First-principles data

1. LaCu3Rh4O12 (Im-3): r2SCAN vibrational free energy (50 K) 68 meV/atom, vibrational free energy (100 K) 67 meV/atom, vibrational free energy (200 K) 59 meV/atom, vibrational free energy (298 K) 43 meV/atom, vibrational free energy (600 K) -40 meV/atom, vibrational free energy (1000 K) -205 meV/atom
2. Ga4VO8 (C2/m, No. 12): r²SCAN+U site moments (V) 0.82 μB
3. KC3O4N3 (C2/m), holes: HSE06+SOC Seebeck coefficient at 600 K (doping 1e+18 per cm³) 607 μV/K, Seebeck coefficient at 600 K (doping 1e+19 per cm³) 410 μV/K, Seebeck coefficient at 600 K (doping 1e+20 per cm³) 219 μV/K, Seebeck coefficient at 600 K (doping 1e+21 per cm³) 71 μV/K
4. Sr2ZrSnO6 (P2_1/c, No. 14), at a temperature of 600 K: r2SCAN frequency below which heat is carried in 100 nm grains (50%) 73 cm-1, frequency below which heat is carried in 100 nm grains (90%) 342 cm-1
5. BaZn3 (Pmmn, No. 59): r2SCAN superconducting gap 0.44 meV, gap spread 33 %, London penetration depth 60 nm, coherence length 150 nm, Sommerfeld coefficient with phonon enhancement 9.9 mJ/(K² mol of formula units), states of both spins at Fermi level 0.60 per eV per atom
6. RbScS2 (R-3m): r2SCAN mean on site force constant (Rb) 41 N/m, mean on site force constant (Sc) 121 N/m, mean on site force constant (S) 101 N/m
7. MgGaAlTe2Se2 (P1, No. 1): r²SCAN+rVV10 and r²SCAN (remark: signs depend on the cell's orientation) piezoelectric stress coefficient (e11) -0.04 C/m², piezoelectric stress coefficient (e12) -0.01 C/m², piezoelectric stress coefficient (e13) -0.05 C/m², piezoelectric stress coefficient (e14) 0.10 C/m², piezoelectric stress coefficient (e15) 0.02 C/m², piezoelectric stress coefficient (e16) -0.01 C/m²
8. Bi(CO3)F (P-62m), electrons: HSE06+SOC Seebeck coefficient at 900 K (doping 1e+18 per cm³) -704 μV/K, Seebeck coefficient at 900 K (doping 1e+19 per cm³) -506 μV/K, Seebeck coefficient at 900 K (doping 1e+20 per cm³) -310 μV/K, Seebeck coefficient at 900 K (doping 1e+21 per cm³) -139 μV/K